Simulation summary

When rutile NiF2 [P4_2/mnm] (-1.6% equibiaxial strain in (001)) is calculated with DFT (PBEsol), the harmonic average of the effective mass of holes over crystal directions is 5.590 m₀, the maximum site-projected spin moment is 1.556 μ_B, the strain energy Es is 3.081 meV per atom and the average in-plane normal stress (+ tensile, − compressive) is -2.879 GPa. Experiment gives unstrained NiF2 (tetragonal, P42/mnm) an ordered moment of 2 μB (for Ni, 23 K).

When PbSnCl4 [C2/m] is calculated with GW (G0W0 from PBE), the calculated band gap is 3.93 eV.

We ran DFT-LDA on ordered In0.5Ga1.5O3 [Cm] and found that its effective mass of electrons is 0.20 m₀.

We ran DFT (PBEsol) on NdS [Fm-3m] (+2.4% [001] uniaxial strain) and found that its near-Fermi-level density of states (DOS, window half-width ≈ 0.2 eV) is 1.746 states/eV per atom, its mean Fermi speed is 1.481 10⁵ m/s, its spin polarisation near the Fermi level is 85.88 % and its maximum site-projected spin moment is 3.724 μ_B.